Computed values

LDA gives AgAlCdTe₃ (space group Cm, monoclinic) an effective mass of electrons of 0.07 m₀.
MACE-MPA-0+D3(BJ) (machine-learned potential) gives Zn2LaBiO6 (space group R-3) an incompressibility of 127 GPa.
WC predicts that S₂Sc₂Se (space group Immm, orthorhombic) (+4.5% shear strain between [001] and [100]) has a harmonic average of the effective mass of holes over crystal directions of 0.335 m₀.
HSE06 predicts that wurtzite TeZn (space group P6₃mc, hexagonal) (-1% uniaxial strain along [11-20]) has an a-axis lattice constant of 4.336 Å, a lattice parameter c of 7.139 Å, a ρ of 5.553 g/cm^3, an average nearest-neighbor distance ⟨dNN⟩ of 2.652 Å, a shortest bond length from Te to its first coordination sphere of 2.652 Å and a longest center-to-vertex distance in the Te coordination polyhedron of 2.664 Å. Measurements on unstrained TeZn (wurtzite, P63mc) find a = 4.31, c = 7.09 Å (298 K). Measurements on unstrained TeZn (zincblende, F-43m) find a density of 5.7 g/cm³.
LDA gives Al₃Co₄Si (space group P4/mmm, tetragonal) a transverse acoustic velocity vT in polycrystalline form of 3.695 km s⁻¹ and a θD from the mean sound velocity of 558.5 K.
r²SCAN+D4 gives C18H4F4N4Te4 (space group P-1) a harmonic average of the effective mass of holes over crystal directions of 2.026 m₀.
PET-OMat-S (machine-learned potential) predicts that Ni5CuAl4 (space group P4/mmm) has a G_Hill of 56.49 GPa, a Young's modulus (Voigt–Reuss–Hill average) of 151.7 GPa, a second-order elastic constant C11 of 180.5 GPa, a second-order elastic constant C12 of 151.0 GPa, a second-order elastic constant C13 of 148.3 GPa and a second-order elastic constant C33 of 191.0 GPa.
HSE06 gives Se₂Si (space group I-42d, tetragonal) (at 6 GPa) an a-axis lattice constant of 5.314 Å, a lattice parameter c of 9.418 Å, a ρ of 4.647 g/cm^3, an average nearest-neighbor distance ⟨dNN⟩ of 2.256 Å and a mean Se-site bond distance (CN = 2) of 2.256 Å. Experiment gives Se2Si (Ibam) at ambient pressure a density of 3.65 g/cm³.
LDA (VWN) gives Cl₄H₂Si₂ (space group P2₁/c, monoclinic) (at 4 GPa) a computed VBM–CBM gap of 3.99 eV.
PBEsol predicts that ScAuCd (space group P4/mmm) has a ΔHf of -0.53 eV per atom.
r2SCAN predicts that HfSi₄TiZr₄ (space group P4/m, tetragonal) (-2% biaxial strain in the (001) plane) has an electronic DOS in a window of about ±0.2 eV centered on the Fermi energy of 0.860 states/eV per atom, an E(ε) − E(0) of 13.39 meV/atom and an avg. in-plane stress (+ = tension) of -5.898 GPa.
PET-MAD-S 1.6 (machine-learned potential) predicts that CaGe₂P₂ (space group R-3m, rhombohedral) (+0.8% biaxial strain in the (0001) plane) has an atomic volume of 20.8 A^3/atom.